C4Br2F6Te (C2/c), P = 3 GPa by rVV10 -> electron effective mass 3.40 electron masses
Cs2PbHgCl6 (Fm-3m), -2.4% uniaxial strain along [111] by r2SCAN (remark: doubtful) -> electron effective mass 0.29 electron masses
ordered In0.4Ga0.6N (Cm) by r2SCAN -> electron effective mass 0.10 electron masses
P2S3 (P2_1/c), lattice fixed to that of As2S3 by LDA -> electron effective mass 0.51 electron masses
Na2TaVS4 (P-6) by r2SCAN -> electron effective mass 0.64 electron masses
cesium barium lead telluride Cs2BaPb2Te4 (C2/m), +3.6% shear, axes [001] and [010] by PBEsol -> electron effective mass 0.25 electron masses
Al2Zn2S2Se3 (P-3m1) by r²SCAN+D3(BJ) -> electron effective mass 0.30 electron masses
Y2SeO6 (I-42m), lattice fixed to that of Y2SO6 by PBEsol -> electron effective mass 0.73 electron masses
ordered In0.25Al0.75As0.25P0.25Sb0.5 (I2_12_12_1) by PBEsol -> electron effective mass 0.12 electron masses
magnesium silver aluminum telluride Mg2AgAlTe4 (I-42m), -1% (100) biaxial strain by vdW-DF-cx -> electron effective mass 0.15 electron masses
indium scandium zinc oxide InScZnO4 (R3m), -2% (0001) biaxial strain by revTPSS -> electron effective mass 0.26 electron masses
C7H6As2 (P2_1), lattice fixed to that of C7H6P2 by MS0 -> electron effective mass 2.12 electron masses
Cu4Zn2SiGeS8 (Amm2) by PBEsol -> electron effective mass 0.18 electron masses
C6HF2N3O6 (C2), P = 1.5 GPa by TASK (remark: doubtful) -> electron effective mass 5.38 electron masses
monoclinic HfO2 (P21/c), -2.25% biaxial strain in the (001) plane, other dimensions held by PBEsol -> electron effective mass 1.09 electron masses
strontium lead titanium oxide SrPb3Ti4O12 (Amm2) by PBEsol (remark: doubtful) -> electron effective mass 0.75 electron masses
Hf2ZrTiO8 (C2/m), +1% biaxial strain in the (001) plane by GAM (remark: doubtful) -> electron effective mass 1.26 electron masses
C6H4Br2O2S (Pc) by rVV10 (remark: doubtful) -> electron effective mass 0.93 electron masses
HgPbBaO2Br2 (Cm) by r2SCAN -> electron effective mass 0.79 electron masses
Ti3Pt2NiGe3 (P3m1) by HSE06 -> electron effective mass 1.44 electron masses
Mo3S5Se (P3m1) by r²SCAN+D3(BJ) -> electron effective mass 0.63 electron masses
indium scandium oxide In3ScO6 (R-3), +1.8% shear, axes [11-20] and [0001] by PBEsol -> electron effective mass 0.25 electron masses
YScRh2Te2 (P-4m2) by SCAN+rVV10 -> electron effective mass 0.14 electron masses
C6H2Cl2O4 (P2_1/c), +2% biaxial strain parallel to (001), zero out-of-plane strain by r²SCAN+D3(BJ) -> electron effective mass 3.60 electron masses
Al3In3As4P2 (Cm), P = 2 GPa by PBEsol -> electron effective mass 0.12 electron masses
Na5H4F (R-3m), -1% biaxial strain in the (0001) plane by mBJ -> electron effective mass 0.66 electron masses
C5FeO5 (C2/c), at 0.5 GPa by HSE06+D3 -> electron effective mass 2.96 electron masses
chalcopyrite ZnGeP2 (I-42d), -1.5% biaxial strain in the (110) plane, other dimensions held by r2SCAN -> electron effective mass 0.36 electron masses
Si2HCl5 (P2_1/c), ε = +3.6% along [001], all other strain components zero by rVV10 (remark: doubtful) -> electron effective mass 1.98 electron masses
copper vanadium oxide CuV2O6 (Amm2) by r2SCAN (remark: doubtful) -> electron effective mass 4.82 electron masses
BiAs3Se6 (P2_1/m), +1.5% (001) biaxial strain by PBEsol -> electron effective mass 0.15 electron masses
cesium indium antimonide Cs2InSb (P2_1/m), uniaxial [010] strain of +1% by PBEsol (remark: doubtful: the gap is so narrow that the bands may be inverted) -> electron effective mass 0.56 electron masses